Calculated properties

ordered Sn0.125Ge0.125Si0.75 in Cm, +0.8% biaxial strain parallel to (010)
functional: PBE
first-shell Ge bond distance (max.): 2.466 Å
(010) out-of-plane strain: -0.367 %

ordered Sn0.75Ge0.25 in C2/c, -1.2% biaxial strain parallel to (001)
functional: PBEsol
first-shell Ge bond distance (max.): 3.088 Å
(001) out-of-plane strain: 1.169 %

ordered Si1.5Ge0.5C in Pmm2
functional: PBEsol
remark: doubtful: the k-mesh, or the interpolation on it, may be too coarse
first-shell Ge bond distance (max.): 2.396 Å

ordered PbGe0.5Si2.5 in Cmm2, uniaxial [001] strain of +1.6%
functional: PBE
first-shell Ge bond distance (max.): 2.705 Å
strain averaged over the two transverse directions: -0.456 %

GeSi2 in Cm, -1% uniaxial strain along [100]
functional: PBEsol
first-shell Ge bond distance (max.): 2.452 Å
strain averaged over the two transverse directions: 0.235 %

Si2GeO6 in C2, -1% biaxial strain parallel to (001)
functional: PBEsol
first-shell Ge bond distance (max.): 1.760 Å
(001) out-of-plane strain: 0.382 %

HfTiGeSi3 in C2, +2.4% biaxial strain in the (001) plane
functional: PBE
first-shell Ge bond distance (max.): 3.355 Å
(001) out-of-plane strain: -0.840 %

Pt4Pd2GeSi2 in Immm, -1.5% uniaxial strain along [010]
functional: r2SCAN
first-shell Ge bond distance (max.): 2.549 Å
strain averaged over the two transverse directions: 0.643 %

GeSi2N4 in Pm, -0.8% biaxial strain parallel to (100)
functional: PBE
first-shell Ge bond distance (max.): 1.869 Å
(100) out-of-plane strain: 0.614 %

PbGeO2 in Cm, P = 2 GPa
functional: rev-vdW-DF2
first-shell Ge bond distance (max.): 1.978 Å
volume strain εV: -6.345 %

SnSi5Ge6 in Pmm2, uniaxial [010] strain of -0.75%
functional: PBEsol
first-shell Ge bond distance (max.): 2.604 Å
strain averaged over the two transverse directions: 0.157 %

Si2GeC in Cm, P = 16 GPa
functional: PBEsol
first-shell Ge bond distance (max.): 2.321 Å
volume strain εV: -10.57 %

GeSe2 in Fdd2, +2.25% biaxial strain parallel to (001)
functional: PBE
first-shell Ge bond distance (max.): 2.417 Å

SiGe in Pmma, +2.4% uniaxial strain along [001]
functional: PBE
first-shell Ge bond distance (max.): 2.477 Å
strain averaged over the two transverse directions: -0.581 %

ordered NiGe0.5Si0.5 in P2_1/m, -1.6% biaxial strain parallel to (100)
functional: PBEsol
first-shell Ge bond distance (max.): 2.774 Å
(100) out-of-plane strain: 1.990 %

Ge4SSe3 in Pm, -3% biaxial strain in the (001) plane
functional: rev-vdW-DF2
first-shell Ge bond distance (max.): 2.612 Å
(001) out-of-plane strain: 0.934 %

ordered Ge0.5Si0.5O2 in P2_1, -0.5% biaxial strain parallel to (001)
functional: PBEsol
first-shell Ge bond distance (max.): 1.756 Å
(001) out-of-plane strain: 0.056 %

GeSiN2O in Cm, -2.25% biaxial strain parallel to (100)
functional: PBEsol
first-shell Ge bond distance (max.): 1.836 Å
(100) out-of-plane strain: 0.434 %

ordered Ge0.75Si0.25 in Cm, +1.5% biaxial strain parallel to (001)
functional: PBEsol
first-shell Ge bond distance (max.): 2.496 Å
(001) out-of-plane strain: -0.916 %

GeSiCSn in Cm, +1.5% biaxial strain parallel to (100)
functional: PBE
first-shell Ge bond distance (max.): 2.706 Å
(100) out-of-plane strain: -0.732 %

SnGeSi4O12 in C2, -1.6% biaxial strain parallel to (001)
functional: PBEsol
first-shell Ge bond distance (max.): 1.742 Å
(001) out-of-plane strain: 0.608 %

ordered Sn0.75Ge0.25O in C2/m, uniaxial [001] strain of -1.5%
functional: rev-vdW-DF2
first-shell Ge bond distance (max.): 1.975 Å
strain averaged over the two transverse directions: 0.144 %

MnGeO4 in Cmmm, -1% biaxial strain parallel to (001)
functional: PBE
first-shell Ge bond distance (max.): 1.932 Å
(001) out-of-plane strain: 0.623 %

PdPt5Ge3 in Amm2
functional: PBEsol
first-shell Ge bond distance (max.): 2.736 Å

Mg2SnGeO6 in Cm, -0.8% biaxial strain parallel to (100)
functional: PBEsol
first-shell Ge bond distance (max.): 1.856 Å
(100) out-of-plane strain: 0.883 %

ordered Ge0.25Si0.75O2 in P2/m, +1% biaxial strain parallel to (010)
functional: PBEsol
first-shell Ge bond distance (max.): 1.954 Å
(010) out-of-plane strain: -0.529 %

C54 TiGe2 in Fddd, uniaxial [010] strain of +1.5%
functional: PBEsol
first-shell Ge bond distance (max.): 2.915 Å
strain averaged over the two transverse directions: -0.124 %

Ge2Si5C5 in Cm, at 1.5 GPa
functional: PBE
first-shell Ge bond distance (max.): 2.306 Å
volume strain εV: -1.138 %

ordered Si2.5Ge0.5P4 in Pm, +3% biaxial strain parallel to (010)
functional: PBE
first-shell Ge bond distance (max.): 2.435 Å
(010) out-of-plane strain: -0.883 %

Sn3Ge3Si6N16 in P1
functional: r2SCAN
first-shell Ge bond distance (max.): 1.938 Å

ordered NiGe0.25Si0.75 in P2_1, P = 8 GPa
functional: PBEsol
first-shell Ge bond distance (max.): 2.677 Å
volume strain εV: -4.056 %

Na2GeO3 in Cmc2_1, P = 5 GPa
functional: r2SCAN
first-shell Ge bond distance (max.): 1.819 Å
volume strain εV: -6.742 %